DFT results

1. Cu3PSe2S2 (Pmn2_1, No. 31): HSE06 calculated minimum direct energy gap 1.79 eV, calculated Eg^SOC 1.77 eV, density 4.81 g/cc, decomposition energy (negative if stable) 20 meV/atom
2. Ti3Cu4Sn4 (P-42m), (001) surface: r2SCAN γ_surf 1.7 J m-2
3. Mg31Zn8RuO40 (P4/mmm): HSE06 calculated Eg^SOC 2.72 eV
4. pre-perovskite lead titanate (I4/m, No. 87): HSE06 calculated minimum direct energy gap 3.61 eV, calculated Eg^SOC 3.56 eV, density 6.80 g/cc, decomposition energy (negative if stable) -18 meV/atom; vs measured: PbTiO3 (tetragonal, P4mm): density = 7.94 g/cm³ (calculated from crystal structure)
5. ScGeBi (Cmcm): r2SCAN magnetic moment 0.0 Bohr magnetons per atom
6. Li2Ba3Cu2MgGe2SiS12 (P1, No. 1), P atom occupying a S lattice site: the study of a defect (r²SCAN, against HSE06's band edges) formation energy of the defect with the Fermi level at mid-gap, under growth conditions that favour it 1.06 eV, acceptor PL peak energy 1.70 eV
7. LaY2In3O9 (P6_3, No. 173): HSE06 magnetic moment 0.0 Bohr magnetons per atom
8. Hf4As8O27 (P21): r2SCAN magnetic moment 0.0 Bohr magnetons per atom